compound & symmetry & method & result \\
\hline
Ba2 Cl1 N2 & C2/c & r2SCAN+rVV10 & spin polarization P of the electric current (P < 0 for minority spin) 1 %; rms electron velocity at the Fermi level 4.02 10⁵ m/s; min. plasma freq. over all directions 0.23 eV; resistivity–mean free path product 43.4 10⁻¹⁶ Ω m²; ρ × λ (best axis) 17.7 10⁻¹⁶ Ω m²; Drude plasma energy (maximum over directions) 3.99 eV \\
SrPdP & P63/mmc & r²SCAN & spin polarization P of the electric current (P < 0 for minority spin) 0.0 %; min. plasma freq. over all directions 0.87 eV; largest plasma energy ħω_p along any direction 5.85 eV; resistivity–mean free path product 16.9 10⁻¹⁶ Ω m²; ρ × λ (best axis) 11.6 10⁻¹⁶ Ω m²; resistivity × electron MFP, worst axis 160.2 10⁻¹⁶ Ω m² \\
KCu4As2 & R-3m & r2SCAN+rVV10 & spin polarization P of the electric current (P < 0 for minority spin) 0.0 %; rms electron velocity at the Fermi level 6.33 10⁵ m/s; min. plasma freq. over all directions 0.42 eV; resistivity–mean free path product 20.7 10⁻¹⁶ Ω m²; ρ × λ (best axis) 13.9 10⁻¹⁶ Ω m²; largest plasma energy ħω_p along any direction 4.96 eV \\
Al1 Ga2 Re1 & P42/mnm & r²SCAN & spin polarization P of the electric current (P < 0 for minority spin) 0.0 %; min. plasma freq. over all directions 1.73 eV; largest plasma energy ħω_p along any direction 1.87 eV; resistivity–mean free path product 33.2 10⁻¹⁶ Ω m²; ρ × λ (best axis) 33.0 10⁻¹⁶ Ω m²; resistivity × electron MFP, worst axis 33.3 10⁻¹⁶ Ω m² \\
Sr2SnN & Cmcm & r²SCAN & spin polarization P of the electric current (P < 0 for minority spin) 0.0 %; min. plasma freq. over all directions 0.43 eV; maximum plasma frequency (r2SCAN) 5.62 eV; resistivity–mean free path product 32.6 10⁻¹⁶ Ω m²; ρ × λ (best axis) 15.1 10⁻¹⁶ Ω m²; rms electron velocity at the Fermi level 7.43 10⁵ m/s \\
Bi1 Pd1 Sr1 & Pnma & r2SCAN+rVV10 & spin polarization P of the electric current (P < 0 for minority spin) 0.0 %; rms electron velocity at the Fermi level 4.36 10⁵ m/s; min. plasma freq. over all directions 2.56 eV; resistivity–mean free path product 21.6 10⁻¹⁶ Ω m²; ρ × λ (best axis) 13.8 10⁻¹⁶ Ω m²; resistivity × electron MFP, worst axis 33.6 10⁻¹⁶ Ω m² \\
Y3Ru & Pnma & r²SCAN & spin polarization P of the electric current (P < 0 for minority spin) 0.0 %; min. plasma freq. over all directions 1.68 eV; largest plasma energy ħω_p along any direction 1.94 eV; resistivity–mean free path product 36.8 10⁻¹⁶ Ω m²; ρ × λ (best axis) 32.7 10⁻¹⁶ Ω m²; resistivity × electron MFP, worst axis 45.7 10⁻¹⁶ Ω m² \\
La1 P1 Ru1 & Pnma & r²SCAN & spin polarization P of the electric current (P < 0 for minority spin) 0.0 % \\
C1 Sb2 Ti2 & R-3m & r2SCAN+rVV10 & spin polarization P of the electric current (P < 0 for minority spin) 0.0 %; rms electron velocity at the Fermi level 6.65 10⁵ m/s; min. plasma freq. over all directions 0.96 eV; resistivity–mean free path product 15.4 10⁻¹⁶ Ω m²; ρ × λ (best axis) 10.5 10⁻¹⁶ Ω m²; resistivity × electron MFP, worst axis 210.4 10⁻¹⁶ Ω m² \\
Be2 Ir1 Nd1 Pt2 & Cccm & r2SCAN+rVV10 & spin polarization P of the electric current (P < 0 for minority spin) 0.0 %; rms electron velocity at the Fermi level 6.74 10⁵ m/s; min. plasma freq. over all directions 3.20 eV; resistivity–mean free path product 13.8 10⁻¹⁶ Ω m²; ρ × λ (best axis) 7.4 10⁻¹⁶ Ω m²; resistivity × electron MFP, worst axis 26.6 10⁻¹⁶ Ω m² \\
N2 Na1 Ni2 Sr1 & P4/mmm & r²SCAN & spin polarization P of the electric current (P < 0 for minority spin) 0.0 %; plasma frequency spread Δω_p (max − min) 7.07 eV \\
B4 Nd1 Rh2 Ru2 & P-4 & r2SCAN+rVV10 & spin polarization P of the electric current (P < 0 for minority spin) 0.0 %; rms electron velocity at the Fermi level 2.10 10⁵ m/s; min. plasma freq. over all directions 1.28 eV; resistivity–mean free path product 22.4 10⁻¹⁶ Ω m²; ρ × λ (best axis) 10.5 10⁻¹⁶ Ω m²; resistivity × electron MFP, worst axis 51.5 10⁻¹⁶ Ω m² \\
As2 Ca1 Ni2 & I4/mmm & GGA-PBE & spin polarization P of the electric current (P < 0 for minority spin) 0.0 % \\
Ga1 Ta2 V3 & R-3m & r²SCAN & spin polarization P of the electric current (P < 0 for minority spin) 0.0 %; min. plasma freq. over all directions 3.71 eV; largest plasma energy ħω_p along any direction 3.85 eV; resistivity–mean free path product 10.4 10⁻¹⁶ Ω m²; ρ × λ (best axis) 9.9 10⁻¹⁶ Ω m²; resistivity × electron MFP, worst axis 11.7 10⁻¹⁶ Ω m² \\
Nb2BP & P63/mmc & GGA-PBE & spin polarization P of the electric current (P < 0 for minority spin) 0.0 %; plasma frequency spread Δω_p (max − min) 1.28 eV \\
RhSe3 & C2/m & r2SCAN+D4 & spin polarization P of the electric current (P < 0 for minority spin) 0.0 %; rms electron velocity at the Fermi level 3.43 10⁵ m/s; min. plasma freq. over all directions 0.75 eV; Drude plasma energy (maximum over directions) 2.11 eV; resistivity–mean free path product 71.6 10⁻¹⁶ Ω m²; ρ × λ (best axis) 45.0 10⁻¹⁶ Ω m² \\
Ir1 Ta1 & Pmma & r²SCAN & spin polarization P of the electric current (P < 0 for minority spin) 0.0 %; min. plasma freq. over all directions 4.26 eV; largest plasma energy ħω_p along any direction 6.33 eV; resistivity–mean free path product 9.2 10⁻¹⁶ Ω m²; ρ × λ (best axis) 6.5 10⁻¹⁶ Ω m²; resistivity × electron MFP, worst axis 13.0 10⁻¹⁶ Ω m² \\
Al2 I1 La2 & P-6m2 & r2SCAN+rVV10 & spin polarization P of the electric current (P < 0 for minority spin) 0.0 % \\
Cu1 Te6 Th2 & Pm & r2SCAN+rVV10 & spin polarization P of the electric current (P < 0 for minority spin) 0.0 %; rms electron velocity at the Fermi level 12.93 10⁵ m/s; min. plasma freq. over all directions 0.25 eV; resistivity–mean free path product 43.9 10⁻¹⁶ Ω m²; ρ × λ (best axis) 14.7 10⁻¹⁶ Ω m²; Drude plasma energy (maximum over directions) 6.60 eV \\
Bi2 Cs1 Rh2 & I4/mmm & r²SCAN & spin polarization P of the electric current (P < 0 for minority spin) 0.0 %; min. plasma freq. over all directions 1.93 eV; largest plasma energy ħω_p along any direction 3.47 eV; resistivity–mean free path product 30.5 10⁻¹⁶ Ω m²; ρ × λ (best axis) 23.3 10⁻¹⁶ Ω m²; resistivity × electron MFP, worst axis 80.2 10⁻¹⁶ Ω m² \\
Li1 Nb1 Pd6 & P4/mmm & r²SCAN & spin polarization P of the electric current (P < 0 for minority spin) 0.0 %; min. plasma freq. over all directions 3.19 eV; largest plasma energy ħω_p along any direction 4.22 eV; resistivity–mean free path product 12.8 10⁻¹⁶ Ω m²; ρ × λ (best axis) 12.1 10⁻¹⁶ Ω m²; resistivity × electron MFP, worst axis 14.8 10⁻¹⁶ Ω m² \\
Ag5 K1 Se1 & P4/nmm & r2SCAN+rVV10 & spin polarization P of the electric current (P < 0 for minority spin) 0.0 %; rms electron velocity at the Fermi level 9.29 10⁵ m/s; min. plasma freq. over all directions 0.71 eV; resistivity–mean free path product 37.5 10⁻¹⁶ Ω m²; ρ × λ (best axis) 25.9 10⁻¹⁶ Ω m²; resistivity × electron MFP, worst axis 382.7 10⁻¹⁶ Ω m² \\
S2 Ta1 & C2/m & r2SCAN+rVV10 & spin polarization P of the electric current (P < 0 for minority spin) 0.0 %; rms electron velocity at the Fermi level 3.46 10⁵ m/s; min. plasma freq. over all directions 0.84 eV; resistivity–mean free path product 37.3 10⁻¹⁶ Ω m²; ρ × λ (best axis) 18.5 10⁻¹⁶ Ω m²; resistivity × electron MFP, worst axis 195.8 10⁻¹⁶ Ω m² \\
Au1 Cl6 Cs2 & Cmmm & r²SCAN & spin polarization P of the electric current (P < 0 for minority spin) 0.0 %; min. plasma freq. over all directions 0.25 eV; maximum plasma frequency (r2SCAN) 3.60 eV; resistivity–mean free path product 112.3 10⁻¹⁶ Ω m²; ρ × λ (best axis) 37.8 10⁻¹⁶ Ω m²; rms electron velocity at the Fermi level 10.00 10⁵ m/s \\